DFT results

Formula & Case & Theory & B-N distance (bond that the reaction forms) [Å] & B-N Mayer bond order (bond that the reaction forms) \\
\hline
transition state of the gas-phase ligand exchange Zr(N(CH3)2)4 + BH3 → ZrH(N(CH3)2)3 + BH2N(CH3)2 & step 2 of the 2-step singlet mechanism & ωB97X-D3(BJ) & 1.41 & 1.27 \\